DFT results

## a-InGaZnO (In:Ga:Zn = 1:4:1) with one O atom replaced by Cl, at an O site originally bonded to Zn at 1.96 Å, Zn at 1.98 Å, Ga at 2.02 Å, In at 2.17 Å, Fermi level at the conduction band minimum, against ½Cl2 and ½O2
HSE06 results
remark: a learned potential made the glass; not checked against measurements; one site in one model
defect formation energy E^f[X^q] for q = +1: 2.47 eV
defect formation energy E^f[X^q] for q = -1: 3.59 eV

## oxidative attack of H$_2$O$_2$ together with HCl on the Si–Si bond of the silicon model cluster SiH(SiH$_3$)$_2$-SiH$_3$ in water, 3 further explicit waters, etchant at 1 mol/L, its parts already together, one-step oxidation
ωB97M-V/SMD//B3LYP-D4 results
remark: this method missed its lab check
gas-phase electronic component of the free-energy barrier at 25 °C: 71.2 kJ/mol
solvation part of ΔG$_{act}$ (continuum model, T = 25 °C): 21.3 kJ/mol
vibrational zero-point term in the activation Gibbs energy at T = 25 °C: -2.5 kJ/mol
thermal correction to ΔH‡ at 25 °C (ZPE not included): 1.1 kJ/mol
entropic contribution (−TΔS‡) to the Gibbs free energy of activation at 25 °C: 51.9 kJ/mol

## V_O in amorphous In-Ga-Zn-O (In:Ga:Zn = 2:3:1 at. ratio)
r2SCAN results
remark: a learned potential made the glass; not checked against measurements
standard deviation among samples of the long-range migration barrier measured from the deepest site, charge +2: 0.26 eV

## hcp Hf, r2SCAN structure
PBEsol + Boltzmann transport with a constant mean free path results
remark: not checked against measurements
transverse orbital magnetoresistance Δρ/ρ at Bλ = 100 T nm (averaged over three axes): 0.48 %
transverse orbital magnetoresistance Δρ/ρ at Bλ = 1000 T nm (averaged over three axes): 22 %
longitudinal orbital magnetoresistance Δρ/ρ at Bℓ = 100 T nm, averaged over three axes: 0.16 %
longitudinal orbital magnetoresistance Δρ/ρ at Bℓ = 1000 T nm, averaged over three axes: 3.4 %

## hydroxylated (10$\bar{1}$0) face of wurtzite-phase ZnO with singly coordinated OH at 3.0 nm⁻², bridging OH at 3.0 nm⁻² and molecular H$_2$O at 3.0 nm⁻², band of the torsion of OH2 bonded to Zn (mixed with the bend of OH bonded to Zn; 4 modes per cell), 1.3 nm² cell
PBEsol results
remark: not checked against measurements
integrated IR absorption intensity per cell, polarised along the surface normal: 14 km/mol

## reaction Cu(Me-amd)* + H* → Cu* + HMe-amd* on Al-terminated θ-CuAl2(001), HMe-amd: N,N'-dimethylacetamidine, Me-amd: N,N'-dimethylacetamidinate
optB88-vdW//rev-vdW-DF2 results
remark: this method puts whole depositions too far uphill; the surface itself rearranges
reaction energy with each species adsorbed separately: -0.16 eV

## CH$_3$C(C)C(C)CH$_2$(ads) → CH$_2$C(C)C(C)CH$_2$(ads) + H(ads) on Ru(0001) at an O precoverage of 3.9 nm⁻², 1.02 nm² cell
harmonic transition-state theory on rev-vdW-DF2 results
remark: this method missed its lab check on clean surfaces' barriers; the layer rearranges into a higher form than its reference, and a lower one may exist
log₁₀ of the forward rate constant k$_f$ (s⁻¹) at 200 °C: 3.3
log₁₀ of the forward rate constant k$_f$ (s⁻¹) at 300 °C: 4.9
log₁₀ of the forward rate constant k$_f$ (s⁻¹) at 400 °C: 6.1
300 °C reverse rate constant per site at unit coverages, log10(k/s⁻¹): 6.7

## a-Si$_3$N$_4$ surface bearing 4.3 NH$_2$ groups and 4.3 NH groups per nm², reaction N-H* + RuCpEt(CO)2 → N-RuEt(CO)2* + CpH (RuCpEt(CO)2 = dicarbonyl(cyclopentadienyl)(ethyl)ruthenium) at a full inhibitor layer of acetic acid (bound by AcOH + NH2* → C2H3O2* + NH3; 4.3 per nm²), less one molecule per cell,, 1.16 nm² cell
HSE06-D3(BJ)//r2SCAN+rVV10 results
remark: not checked against measurements; its edge-sharing tetrahedra may be unusually reactive; one patch of a glass that a learned potential made; the slab has a lower form
transition-state energy relative to the separated reactants: 1.75 eV
energy barrier with respect to the adsorbed state: 2.61 eV
ΔE$_{TS}$, inhibited minus uninhibited surface, each at its best site: 0.94 eV
reaction energy to the adsorbed products, relative to the separated reactants: 1.17 eV
reaction energy between isolated reactants and isolated products: 1.44 eV

## α-cristobalite SiO2(101) with 4.9 single silanols per nm², band of the C-H stretch of CH bonded to two C and Ru (4 modes per cell) at the reacting site after the step O-H* + Ru(EtCp)(dmpd) → O-Ru(EtCp)* + Hdmpd (dmpd = 2,4-dimethylpentadienyl), 1.6 nm² cell
r2SCAN+rVV10 results
remark: not checked against measurements; the product may have lower forms
integrated IR absorption intensity per cell, polarised along the surface normal: 2.6 km/mol

## N on O's site in amorphous InGaZnO4 of low density (5.53 g/cm³), mean over sites
HSE06 results
remark: a learned potential made the glass; not checked against measurements, and a related check on crystals missed; the RPA puts such levels lower in energy
(+/−) CTL below the CBM: 0.87 eV

## TiAl thermal ALD recipe (substrate: Al-terminated γ-TiAl(110), pulse order: Ti(CH$_3$)Cl$_3$, Al(CH$_3$)$_2$Cl, H$_2$), doses: 10 Pa for 2 s then 100 Pa for 10 s then 100 Pa for 10 s, with 5 s purges
a mean-field microkinetic model on rev-vdW-DF2 (worse than guessing on published processes) results
remark: this model missed its lab check; growth from the precursor alone may be false; the model has no sink for the precursor's carbon, so any that stays limits growth; saturation is unsure, as dense layers rebuild the surface; no growth of TiAl, with solid C favoured; that may be false, as this functional puts deposition too far uphill; the precursor alone deposits more if its residues can form a compound; not yet steady
net growth per cycle (GPC) of Al at 300 °C: 0.018 atoms/nm²
net growth per cycle (GPC) of Ti at 300 °C: 0.00 atoms/nm²

## the reaction SiHCl2* → SiCl2* + H* on Co/Si-terminated CoSi2(110)
optB88-vdW//rev-vdW-DF2 results
remark: the same calculation in rev-vdW-DF2 missed its lab check
forward activation barrier from the adsorbed reactant: 0.09 eV

## O interstitial in amorphous In-Ga-Zn-O (In:Ga:Zn = 5:1:3), at a site where it rests at charge 0 as a peroxide ion, with O bonded to In at 2.15 Å, In at 2.15 Å, Ga at 2.33 Å, and O bonded to Ga at 1.91 Å, In at 2.51 Å
DD-PBE0 results
remark: a learned potential made the glass; not checked against measurements, and a related check on crystals missed; one site in one model
(0/2−) CTL below the CBM: 1.02 eV
(0/2−) CTL above the VBM: 1.94 eV

## gaseous InMe(SH), name: methyl(sulfanyl)indium
binary-encounter-Bethe (BEB) theory on Hartree-Fock orbitals with an ωB97M-V threshold results
remark: not checked against measurements
σ$_{max}$ (total electron-impact ionization): 11.5 Å²
electron impact energy at maximum σ$_{ion}$: 66 eV

## rutile TiO2 with 4 interstitial H and 1 Ti vacancy in 8 formula units, lowest arrangement found, stress-free, space group P1
r2SCAN+rVV10 results
remark: not checked against measurements
O weight at the valence band maximum (VBM): 0.97
CBM Ti fraction: 0.92
CBM O fraction: 0.07

## In$_2$O$_3$ in the amorphous state, In atom (bonded to 6 O; 3.88 Å from the defect) at an O vacancy (charge 0; the missing O was bonded to 3 In; nearest metals In at 1.5 Å, In at 1.8 Å, In at 3.0 Å, In at 3.6 Å and In at 3.7 Å)
LAK on r2SCAN geometries results
remark: such values missed their lab check, which had only other elements; a learned potential made the glass
C_Q (e²qQ/h) of ¹¹⁵In: 115 MHz

## interstitial H in amorphous In-Ga-Zn oxide (In:Ga:Zn = 3:1:2)
DD-PBE0 results
remark: a learned potential made the glass; not checked against measurements; some of its traps are shallow in r2SCAN, and may ionise in a larger cell
standard deviation among sites of the energy of the hydroxyl form with two neighbouring trapped electrons minus that of the hydride form in the -1 charge state: 0.44 eV

## hexagonal La2O3 (P-3m1), Al on La's site next to a vacancy of O, in its lowest form at each charge
HSE06 results
remark: not checked against measurements
lowest diagonal component of the elastic dipole tensor in its principal axes, for charge state +2 and a Fermi level at the valence band edge (positive if it swells the crystal): -11.5 eV
P$_2$ (principal elastic dipole components ordered P$_1$ ≤ P$_2$ ≤ P$_3$, positive = expansive), q = +2, E$_F$ = E$_{VBM}$: -7.7 eV
largest principal value of the elastic dipole tensor in charge state +2 with the Fermi level at the VBM (positive for lattice expansion): 5.6 eV

## La-doped wurtzite Ga$_{0.75}$Sc$_{0.25}$N with La on 16.7% of cation sites, stress-free, one quasi-random Ga28Sc12La8N48 cell, lowest unconstrained path found for polarization reversal in 48 formula units
HSE06 on r2SCAN+rVV10 geometries results
remark: not checked against measurements
ΔE$_{sw}$ (switching barrier): 30.5 meV per formula unit

## adsorbed CH$_3$CHNCH$_3$ on the Si-terminated (011) facet of IrSi (axes chosen so that b < a < c)
optB88-vdW//rev-vdW-DF2 results
remark: the same calculation in rev-vdW-DF2 missed its lab check on binding energies
harmonic Gibbs free energy of adsorption at 10 Pa and 200 °C: -0.37 eV
harmonic Gibbs free energy of adsorption at 10 Pa and 300 °C: -0.11 eV
harmonic Gibbs free energy of adsorption at 10 Pa and 400 °C: 0.15 eV

## an isolated pair of neutral Au and Bi atoms, lowest electronic state found, relative to the separate atoms
scalar-relativistic Hartree-Fock results
remark: not checked against measurements
energy relative to the separated atoms at R = 0.45 Å: 8448.2 eV
energy relative to the separated atoms at R = 0.5 Å: 5906.2 eV
energy relative to the separated atoms at R = 0.6 Å: 3146.5 eV
energy relative to the separated atoms at R = 0.7 Å: 1802.1 eV
energy relative to the separated atoms at R = 0.8 Å: 1072.2 eV
energy relative to the separated atoms at R = 0.9 Å: 659.8 eV

## rock salt AlN with Mg on 25% of the cation sites and Si on 25% of the cation sites, stress-free, one quasi-random Al24Mg12Si12N48 cell
r2SCAN results
remark: not checked against measurements
unit-cell edge length a: 4.061 Å

## an extra Pt atom in amorphous Ti42C17N41, relaxed from the largest voids, mean over sites
PBEsol on r2SCAN geometries results
remark: not checked against measurements; a learned potential made the glass; the glass settled further at some sites
formation energy with μ_Pt = E(bulk Pt): 0.17 eV

## gas-phase dissociation MoMeCl3 → MoCl3 + CH3
CCSD(T)//ωB97X-D3(BJ) results
remark: not checked against measurements
bond dissociation energy (BDE) at 0 K: 2.25 eV